First-principles data

a free-standing wurtzite (P6_3mc) AlN(0001) slab with 7 cation layers (2×2 cell of 33 Å², terminated by 3 OH⁻ (positive face) and 3 H⁺ (negative face), with 1 Al replaced by Lu in the surface cation layer at the positive face) was studied in r2SCAN on r2SCAN+rVV10 geometries (remark: not checked against measurements; includes a lasting rearrangement of the host), where its solution energy (taking up rock-salt LuN and giving off wurtzite AlN) equals -1.035 eV per Lu. a free-standing (100) film of 6 cation layers cut from polar orthorhombic (Pca21) ZrO2 (polar axis c, 1×2 cell, bare, doped with 2 Lu for Zr and 1 O vacancy per 51 Å² cell, dopants in the outermost cation layer) was studied in PBEsol on r2SCAN+rVV10 geometries (remark: not checked against measurements; the doped film is only metastable), where its solution energy (taking up bixbyite Lu2O3 and giving off monoclinic ZrO2) equals 0.215 eV per Lu and its change on doping in the vacuum-level step (face near the dopants minus far face) equals -0.53 eV.